At the PBE+D3(BJ) level, ZrPtSe4 (space group P2/c) (-0.5% biaxial strain in the (100) plane) shows a lowest ω<sub>opt</sub>(Γ) (< 0 if imaginary) of -59.92 1/cm. According to DFT (PBE), LaLuO3 (space group C2/m) (+1.5% uniaxial strain along [010]) has a V/N of 14.9 Å^3/atom. According to DFT-LDA, brookite titanium dioxide (space group Pbca) has a hole eff. mass (directional harmonic avg.) of 1.463 m_0. As measured, TiO2 (anatase, I41/amd) has a hole mass of 0.8 m_e. At the PET-OMat-S (machine-learned potential) level, monoclinic In₈TeSeS₆ (space group Cm) (-1.5% biaxial strain parallel to (010)) shows a V/N of 27.5 Å^3/atom. According to DFT (PBE), AuPb<sub>2</sub>Si<sub>2</sub> (space group Aea2) has a formation energy of 0.12 eV atom⁻¹. At the DFT-LDA level, ordered CdS<sub>0.875</sub>Se<sub>0.125</sub> (space group P3m1) (under uniaxial strain of +4.5% in the [1-100] direction) shows a V/N of 24.6 Å^3/atom. At the DFT (PBEsol) level, a 2D sheet of CrAsSe<sub>4</sub> (biaxially strained in plane by +3%) shows an electronic DOS in a window of about ±0.2 eV centered on the Fermi energy of 0.539 states/eV per atom, a spin polarization P close to the Fermi level of 20.22 %, a max. atomic spin moment m<sub>s</sub> of 2.368 μB, an E(ε) − E(0) of 17.31 meV atom⁻¹ and an average in-plane stress σ<sub>2D</sub> (+ tensile, − compressive) of 2.411 N/m. At the rev-vdW-DF2 level, W3MoSe2Te6 (space group Pm) (-1.5% biaxial strain in the (001) plane) shows a V/N of 24.2 Å^3/atom.